formula & system & method & remark & result \\
\hline
amorphous Si$_2$N$_2$O with one added Y atom & charge state +3, E$_F$ at midgap, averaged over the lowest-energy site of each cell & DD-PBE0 on r²SCAN geometries & not checked against measurements; a learned potential made the glass; the guest binds to a flaw of the glass in some cells & dissolution energy with respect to a free Y atom -4.35 eV \\
hydroxylated monoclinic HfO$_2$($\bar{1}$11) surface (2.3 terminal OH/nm², 2.3 bridging OH/nm²) & surface Hf atom (bonded to 7 O; 1.8 Å below the adsorbate-free surface's top heavy atom) beside intact adsorbed AlMeCl2, adsorbate coverage of 0.76 per nm² & PBEsol ΔSCF on r²SCAN+rVV10 geometries & its lab check passed, but had no case like this; its calibration, in a metal, may not carry over; a bond of the surface opens; less sure for a transition metal in a compound & Hf 4f7/2 binding energy (referenced to the vacuum level of the adsorbate-free surface, calibrated to one measured line) 21.10 eV \\
tetragonal SnO$_2$ (P42/mnm) with 2.08% of the O atoms replaced by I (1.1×10²¹ cm⁻³) & periodic neutral dopants, r2SCAN lattice of the undoped material, dopant site symmetry m, SOC not included & TASK on r²SCAN geometries & not checked against measurements; another form is close in energy, and other methods may prefer it & band velocity renormalization v/v$_{undoped}$ at the Fermi surface (corrected for Brillouin-zone folding) 1; Bloch spectral weight of the unfolded band at the Fermi level E$_F$ 90 %; relative I weight in the band's Fermi-surface states 2.7 %; wavefunction weight of the undoped band on the replaced atom at k$_F$ 0.9 % \\
TiN(100) (clean surface) & Br atom (bonded to Ti of the surface) of adsorbed atomic Br, adsorbate coverage of 0.86 per nm² & r²SCAN ΔSCF on r²SCAN+rVV10 geometries & its lab check passed, but had no case like this & Br 3d5/2 binding energy (referenced to the Fermi level, calibrated to one measured line) 68.51 eV \\